DFT results

1. rhombohedral GaLaO3 in R-3c: revPBE (remark: doubtful: it includes the strain energy of another functional's geometry) formation energy -2.50 eV per atom